Task: estimate the LDA result for zincblende ZnO with 16.7% Cd cation substitution (no applied stress, one SQS realization with cell contents Zn40Cd8O48) (remark: not checked against measurements).
Answer: energy relative to the wurtzite phase 13.9 meV per formula unit

Task: estimate the ωB97M-V/SMD//B3LYP-D4 with 12 explicit outer waters result for the neutral complex [BF3(H2O)] in water (tetrahedral, spin multiplicity 1).
Answer: total intrinsic atomic orbital charge on the outer waters 0.25 e

Task: estimate the r²SCAN+rVV10 result for single Sc atom on freestanding GaS monolayer with one S vacancy in the top S layer (initial adsorption site, atom arriving from below) (remark: this method missed its lab check).
Answer: height above the sheet's mid-plane -3.72 Å

Task: estimate the r²SCAN result for an O atom (bonded to 2 In and 2 Zn; 3.08 Å from the defect) at interstitial H (charge +1; as a hydroxyl; nearest metals Zn at 2.4 Å, Zn at 2.6 Å, In at 2.6 Å, In at 2.8 Å and In at 3.0 Å) in non-crystalline In-Zn oxide of metal composition In:Zn = 1:1 (remark: such values missed their lab check; a learned potential made the glass).
Answer: quadrupole coupling C_Q of ¹⁷O -2.07 MHz and field-gradient asymmetry η 0.78